Simulation summary

crystal & space group & functional & remark & magnetic moment [μ_B/atom] \\
\hline
PmTa26C27 & P-3m1 & DFT (r2SCAN) & 4f moments left out & 0.00 \\
BaAc$_{5}$Te$_{8}$ & #82 & r²SCAN+rVV10 & - & 0.00 \\
La$_{3}$Cu$_{3}$Sb$_{4}$ & #220 & r²SCAN+rVV10 & - & 0.00 \\
Li$_{29}$Mg$_{6}$Ni$_{4}$ & #139 & DFT (r2SCAN) & the magnetic order is undecided & 0.02 \\
Zn$_{2}$NCl & #33 & DFT (r2SCAN) & - & 0.00 \\
Mn6SnO8 & Fm-3m & hybrid DFT (HSE06) & - & 0.00 \\
Hf$_{2}$Co$_{3}$Be & #166 & DFT (r2SCAN) & the magnetic order is undecided & 0.45 \\
CuCrO$_{4}$ & #62 & r²SCAN+U+rVV10 & - & 0.00 \\
GdIn$_{6}$GaSe$_{20}$ & #1 & r²SCAN+rVV10 & the magnetic order is undecided & 0.25 \\
CuGaTeS & Cc & DFT (r2SCAN) & - & 0.00 \\
TbYSb$_{2}$ & #123 & DFT (r2SCAN) & 4f moments left out & 0.00 \\
α-IrSn$_{4}$ & - & DFT (r2SCAN) & - & 0.00 \\
CaAl & #63 & DFT (r2SCAN) & - & 0.00 \\
Na$_{4}$P$_{2}$Se$_{6}$ & #14 & r²SCAN+rVV10 & - & 0.00 \\
ordered Mg$_{0.5}$Hg$_{0.5}$Te & #216 & r²SCAN+rVV10 & - & 0.00 \\
CaF$_{2}$ & #136 & DFT (r2SCAN) & - & 0.00 \\